At the ωB97M-V//ωB97X-D3(BJ) level, gaseous Ge(SH)3 (name: tris(sulfanyl)germanium) shows a S(3p) character of the hole left by vertical ionisation of 51 %, a Ge(4p) character of the hole left by vertical ionisation of 28 %, a Ge(4s) character of the hole left by vertical ionisation of 18 % and a root-mean-square (RMS) radius of the orbital from which the electron is removed in vertical ionization of 2.2 Å. According to ωB97M-V//ωB97X-D3(BJ), gaseous SH(OEt) (name: ethoxohydridosulfur) has a S(3p) character of the hole left by vertical ionisation of 84 %, an O(2p) character of the hole left by vertical ionisation of 12 % and a root-mean-square (RMS) radius of the orbital from which the electron is removed in vertical ionization of 1.4 Å. At the ωB97M-V//ωB97X-D3(BJ) level, gaseous GeS2 (name: germanium disulfide) shows a S(3p) character of the hole left by vertical ionisation of 98 % and a root-mean-square (RMS) radius of the orbital from which the electron is removed in vertical ionization of 2.2 Å. At the ωB97M-V//ωB97X-D3(BJ) level, gaseous SOCl (name: chlorooxosulfur) shows a S(3p) character of the hole left by vertical ionisation of 54 %, an O(2p) character of the hole left by vertical ionisation of 32 %, a Cl(3p) character of the hole left by vertical ionisation of 12 % and a root-mean-square (RMS) radius of the orbital from which the electron is removed in vertical ionization of 1.5 Å. According to ωB97M-V//ωB97X-D3(BJ), gaseous SnCl4(SMe2) (name: tetrachloro(dimethyl sulfide)tin) has a S(3p) character of the hole left by vertical ionisation of 66 %, a Cl(3p) character of the hole left by vertical ionisation of 21 %, a H(1s) character of the hole left by vertical ionisation of 8 % and a root-mean-square (RMS) radius of the orbital from which the electron is removed in vertical ionization of 2.1 Å. According to ωB97M-V//ωB97X-D3(BJ), gaseous SiMe3(SH) (name: trimethyl(sulfanyl)silane) has a S(3p) character of the hole left by vertical ionisation of 84 %, a C(2p) character of the hole left by vertical ionisation of 11 % and a root-mean-square (RMS) radius of the orbital from which the electron is removed in vertical ionization of 1.7 Å. At the ωB97M-V//ωB97X-D3(BJ) level, gaseous SiMe3(SMe) (name: (methanethiolato)trimethylsilane) shows a S(3p) character of the hole left by vertical ionisation of 84 %, a C(2p) character of the hole left by vertical ionisation of 8 %, a H(1s) character of the hole left by vertical ionisation of 5 % and a root-mean-square (RMS) radius of the orbital from which the electron is removed in vertical ionization of 1.6 Å. At the ωB97M-V//ωB97X-D3(BJ) level, gaseous SF (name: sulfur monofluoride) shows a S(3p) character of the hole left by vertical ionisation of 88 %, a F(2p) character of the hole left by vertical ionisation of 11 % and a root-mean-square (RMS) radius of the orbital from which the electron is removed in vertical ionization of 1.3 Å. According to ωB97M-V//ωB97X-D3(BJ), gaseous SCl (name: sulfur monochloride) has a S(3p) character of the hole left by vertical ionisation of 78 %, a Cl(3p) character of the hole left by vertical ionisation of 21 % and a root-mean-square (RMS) radius of the orbital from which the electron is removed in vertical ionization of 1.5 Å. At the ωB97M-V//ωB97X-D3(BJ) level, gaseous AuS (name: gold monosulfide) shows a S(3p) character of the hole left by vertical ionisation of 90 %, an Au(5d) character of the hole left by vertical ionisation of 9 % and a root-mean-square (RMS) radius of the orbital from which the electron is removed in vertical ionization of 1.5 Å. At the ωB97M-V//ωB97X-D3(BJ) level, gaseous ZnMe(SMe) (name: (methanethiolato)(methyl)zinc) shows a S(3p) character of the hole left by vertical ionisation of 92 %, a H(1s) character of the hole left by vertical ionisation of 5 % and a root-mean-square (RMS) radius of the orbital from which the electron is removed in vertical ionization of 1.5 Å. According to ωB97M-V//ωB97X-D3(BJ), gaseous SnS (name: tin monosulfide) has a S(3p) character of the hole left by vertical ionisation of 78 %, a Sn(5p) character of the hole left by vertical ionisation of 20 % and a root-mean-square (RMS) radius of the orbital from which the electron is removed in vertical ionization of 1.5 Å. According to ωB97M-V//ωB97X-D3(BJ), gaseous ZnEt(SH) (name: ethyl(sulfanyl)zinc) has a S(3p) character of the hole left by vertical ionisation of 97 % and a root-mean-square (RMS) radius of the orbital from which the electron is removed in vertical ionization of 1.4 Å. At the ωB97M-V//ωB97X-D3(BJ) level, gaseous S(OH)(OiPr) (name: hydroxo(isopropoxo)sulfur) shows a S(3p) character of the hole left by vertical ionisation of 78 %, an O(2p) character of the hole left by vertical ionisation of 15 % and a root-mean-square (RMS) radius of the orbital from which the electron is removed in vertical ionization of 1.5 Å. At the ωB97M-V//ωB97X-D3(BJ) level, gaseous IrS3 (name: iridium trisulfide) (remark: spin-contaminated) shows a S(3p) character of the hole left by vertical ionisation of 71 %, an Ir(5d) character of the hole left by vertical ionisation of 29 % and a root-mean-square (RMS) radius of the orbital from which the electron is removed in vertical ionization of 2.0 Å. At the ωB97M-V//ωB97X-D3(BJ) level, gaseous PCl2(SMe) (name: dichloro(methanethiolato)phosphine) shows a S(3p) character of the hole left by vertical ionisation of 82 %, a Cl(3p) character of the hole left by vertical ionisation of 10 %, a H(1s) character of the hole left by vertical ionisation of 5 % and a root-mean-square (RMS) radius of the orbital from which the electron is removed in vertical ionization of 1.6 Å. According to ωB97M-V//ωB97X-D3(BJ), gaseous Sn(SMe)4 (name: tetrakis(methanethiolato)tin) has a S(3p) character of the hole left by vertical ionisation of 92 %, a H(1s) character of the hole left by vertical ionisation of 5 % and a root-mean-square (RMS) radius of the orbital from which the electron is removed in vertical ionization of 1.7 Å. According to ωB97M-V//ωB97X-D3(BJ), gaseous SiF3(StBu) (name: (tert-butanethiolato)trifluorosilane) has a S(3p) character of the hole left by vertical ionisation of 85 %, a C(2p) character of the hole left by vertical ionisation of 5 % and a root-mean-square (RMS) radius of the orbital from which the electron is removed in vertical ionization of 1.5 Å. At the ωB97M-V//ωB97X-D3(BJ) level, gaseous MoS3 (name: molybdenum trisulfide) shows a S(3p) character of the hole left by vertical ionisation of 100 % and a root-mean-square (RMS) radius of the orbital from which the electron is removed in vertical ionization of 2.3 Å. At the ωB97M-V//ωB97X-D3(BJ) level, gaseous BMe2(SMe) (name: (methanethiolato)dimethylborane) shows a S(3p) character of the hole left by vertical ionisation of 78 %, a B(2p) character of the hole left by vertical ionisation of 10 %, a H(1s) character of the hole left by vertical ionisation of 8 % and a root-mean-square (RMS) radius of the orbital from which the electron is removed in vertical ionization of 1.5 Å. At the ωB97M-V//ωB97X-D3(BJ) level, gaseous GeMe3(SMe) (name: (methanethiolato)trimethylgermane) shows a S(3p) character of the hole left by vertical ionisation of 85 %, a C(2p) character of the hole left by vertical ionisation of 8 %, a H(1s) character of the hole left by vertical ionisation of 5 % and a root-mean-square (RMS) radius of the orbital from which the electron is removed in vertical ionization of 1.6 Å. According to ωB97M-V//ωB97X-D3(BJ), gaseous ZnS (name: zinc monosulfide) has a S(3p) character of the hole left by vertical ionisation of 96 % and a root-mean-square (RMS) radius of the orbital from which the electron is removed in vertical ionization of 1.4 Å. According to ωB97M-V//ωB97X-D3(BJ), gaseous HfS2 (name: hafnium disulfide) has a S(3p) character of the hole left by vertical ionisation of 93 %, a Hf(5d) character of the hole left by vertical ionisation of 4 % and a root-mean-square (RMS) radius of the orbital from which the electron is removed in vertical ionization of 2.2 Å.